Computed values

Compound, Space group, System, Theory, Result, experiment
Sr5LuO12, Pm, far pair, PBEsol, minimum Lu–Lu separation 4.189 Å, -
Pd3AuSn, -, "(001) film, about 9 Å thick (on the ordered crystal's own axes), with Ag for the outermost Sn", PBEsol, E_vac − E_F 5.17 eV, -
Rb2CaZn2Se4, C2/m, -, SevenNet-l3i5 (machine-learned potential), G_VRH 11.93 GPa; E_Hill 30.58 GPa; Poisson's ratio ν_H in the Hill approximation 0.282; aggregate compressional wave velocity V_P 3.082 km/s; S-wave velocity of the polycrystalline material 1.699 km/s; Debye temperature Θ_D from the average sound velocity 182.7 K, -
Ir4CoAl5, P4/mmm, "(110) surface, 4.2 Å film", HSE12s, E_vac − E_F 4.90 eV, -
Ba2HoTaO6, Fm-3m, "(110) surface, 5.9 Å film", PBEsol, CBM depth below vacuum 3.82 eV, -
Br3 Cl1 Cs2 Hg1, Immm, "point defect Hg_{i} (q = 0), 35-atom host supercell, chemical potentials taken from the elemental phases", PET-OMAD-S (machine-learned potential), ΔE_f 0.66 eV, -
ilmenite-type CaSnO3, -, "point defect Fe_{Sn}, site fraction 1/8", PBEsol, M_tot per cell 4 Bohr magnetons; largest on-site spin moment 3.146 Bohr magnetons, -
MgZnO2, P-4m2, "(100) surface, 14.6 Å film", PBEsol+D3(BJ), theoretical band gap 1.76 eV, Mg0.5Zn0.5O (alloy): band gap = 4.5 eV (film)